Within PBEsol, a neutral Ge-on-W antisite (next to 10 Si) in W4GeSi7 [Amm2] (24-atom cell) is found to have a density of electronic states g(E) within roughly 0.4 eV on either side of the Fermi level of 0.290 states/eV per atom.
Al$_{\mathrm{Si}}$ (site 1 of 3) in SnSi$_3$Ge$_4$ [Cm, no. 8] (1 in 12) was studied in LDA, where its density of electronic states g(E) within roughly 0.4 eV on either side of the Fermi level equals 0.115 states/eV per atom.
Zr2TiN3 [Immm] was studied in WC, where its density of electronic states g(E) within roughly 0.4 eV on either side of the Fermi level equals 0.387 states/eV per atom.
Neutral Nb$_{\mathrm{In}}$ in Nb$_6$AlIn [Pm$\bar{3}$, no. 200] (32-atom cell) was studied in PBE, where its density of electronic states g(E) within roughly 0.4 eV on either side of the Fermi level equals 1.203 states/eV per atom.
Y3Sc3FeP2 [Amm2] was studied in AM05, where its density of electronic states g(E) within roughly 0.4 eV on either side of the Fermi level equals 1.020 states/eV per atom.
Neutral V$_{\mathrm{Ir}}$ in SrIr$_2$ [Fd$\bar{3}$m, no. 227] (24-atom cell) was studied in LDA, where its density of electronic states g(E) within roughly 0.4 eV on either side of the Fermi level equals 0.946 states/eV per atom.
Within PBEsol, D019 Ti3Sn [P63/mmc] is found to have a density of electronic states g(E) within roughly 0.4 eV on either side of the Fermi level of 1.174 states/eV per atom.
ThNi [Pnma] was studied in r²SCAN+rVV10, where its density of electronic states g(E) within roughly 0.4 eV on either side of the Fermi level equals 0.849 states/eV per atom.
Within LDA, MgCuAg [Imma] is found to have a density of electronic states g(E) within roughly 0.4 eV on either side of the Fermi level of 0.375 states/eV per atom.
Within PBE, a two-dimensional crystal of Ta$_3$CrTe$_8$ (remark: not the ground state) is found to have a density of electronic states g(E) within roughly 0.4 eV on either side of the Fermi level of 0.470 states/eV per atom, a spin polarisation near the Fermi level of 17.40 % and a maximum site-projected spin moment of 3.088 μB.
Within revTPSS, fcc Cu is found to have a density of electronic states g(E) within roughly 0.4 eV on either side of the Fermi level of 0.326 states/eV per atom.
Ta substituting for Mo in WMoN2 [P63/mmc] (1 in 8) was studied in PBE, where its density of electronic states g(E) within roughly 0.4 eV on either side of the Fermi level equals 0.364 states/eV per atom.
Fe substituting for Ni (site 1 of 2) in CoNi3Si8 [Cmmm] (1 in 6) was studied in revPBE, where its density of electronic states g(E) within roughly 0.4 eV on either side of the Fermi level equals 0.204 states/eV per atom.
Within LDA, neutral V$_{\mathrm{Zr}}$ in ZrTi$_3$Si$_4$ [Pm, no. 6] (32-atom cell) is found to have a density of electronic states g(E) within roughly 0.4 eV on either side of the Fermi level of 0.504 states/eV per atom.
B substituting for C (next to 6 Ta) in Ta3TiC4 [Pm-3m] (1 in 16) was studied in PBEsol, where its density of electronic states g(E) within roughly 0.4 eV on either side of the Fermi level equals 0.300 states/eV per atom.
Within WC, RuCoAl2 [Fm-3m] (remark: doubtful) is found to have a density of electronic states g(E) within roughly 0.4 eV on either side of the Fermi level of 0.512 states/eV per atom.
A neutral Pd vacancy in PdTe2 [P-3m1] (27-atom cell) was studied in PBEsol, where its density of electronic states g(E) within roughly 0.4 eV on either side of the Fermi level equals 0.473 states/eV per atom.
Within PBEsol, neutral V$_{\mathrm{Ni}}$ in Ni$_2$Zn$_3$Si [Fd$\bar{3}$m, no. 227] (24-atom cell) (remark: doubtful) is found to have a density of electronic states g(E) within roughly 0.4 eV on either side of the Fermi level of 0.320 states/eV per atom.
Neutral V$_{\mathrm{Fe}}$ in MnFePd$_6$ [Fm$\bar{3}$m, no. 225] (32-atom cell) was studied in r2SCAN, where its density of electronic states g(E) within roughly 0.4 eV on either side of the Fermi level equals 0.726 states/eV per atom, its spin polarisation near the Fermi level equals -36.49 %, its cell spin magnetic moment equals 34.31 μB and its maximum site-projected spin moment equals 4.181 μB.
Pb$_{\mathrm{In}}$ (site 1 of 2) in In$_2$GaSb$_3$ [P3m1, no. 156] (1 in 8) was studied in PBEsol, where its density of electronic states g(E) within roughly 0.4 eV on either side of the Fermi level equals 0.134 states/eV per atom.
Within PBEsol, neutral V$_{\mathrm{Pd}}$ (8-fold site) in LaPd$_5$ [P6/mmm, no. 191] (36-atom cell) is found to have a density of electronic states g(E) within roughly 0.4 eV on either side of the Fermi level of 0.717 states/eV per atom.
Within PBE, L1₂-ordered AgPt$_3$ is found to have a density of electronic states g(E) within roughly 0.4 eV on either side of the Fermi level of 0.928 states/eV per atom, a direction-averaged Drude plasma frequency of 6.362 eV, a bulk resistivity × MFP, directional mean of 6.843 10⁻¹⁶ Ω m² and a mixing energy relative to Pt and Ag in the Fm$\bar{3}$m structure of 32.88 meV/atom.
Within PBEsol, a neutral B interstitial in YB6 [Pm-3m] (28-atom cell) is found to have a density of electronic states g(E) within roughly 0.4 eV on either side of the Fermi level of 0.104 states/eV per atom.
NbWSSe$_3$ [P3m1, no. 156] was studied in PBE+D3(BJ), where its density of electronic states g(E) within roughly 0.4 eV on either side of the Fermi level equals 0.390 states/eV per atom.